{"formula": "La2Ti3O9", "sg": "P4/mmm, tetragonal", "xc": "r2SCAN meta-GGA", "remark": "the crystal is unstable", "energy released on reacting with solid Si [eV per Si atom]": 1.11}